Task: estimate the r²SCAN+rVV10 result for the etch step H2O2(g) → H2O (near the surface, with no covalent bond to it) + O (on its neighbour Si and the site's own Si), with the surface's Si-Si (the named bond) parted (the first reaction of H2O2 near the Si-Si back bond of (*Si)2Si(OH)2; once the site has reacted with 1 H2O) on Si(111), with one H on each top Si atom (1.15 nm² cell) (remark: not checked against measurements).
Answer: ΔE_ads before reaction (negative if bound) -0.52 eV and energy of reaction, separated reactants to product -5.56 eV

Q: What does ωB97M-V//r²SCAN+rVV10 give for the reaction O-Si(nPr)(OMe)2* + H2O → O-Si(nPr)(OH)(OMe)* + MeOH (co-reactant's ligand exchange; following O-H* + Si(nPr)(OMe)3 → O-Si(nPr)(OMe)2* + MeOH; the grafted Si is bonded to one O of the surface) on low-cristobalite SiO2(101) with 4.9 single silanol groups per square nanometre (1.63 nm² surface cell) (remark: not checked against measurements)?
A: The adsorption energy of the reactant before it reacts (negative values mean binding) is -0.66 eV, the E(separated products) − E(separated reactants) is 0.17 eV, the reaction energy at the most stable site found, from separated reactants to separated products is -0.02 eV, the reaction energy from separated reactants to adsorbed products, before desorption is -0.41 eV and the desorption energy of the gaseous product is 0.58 eV.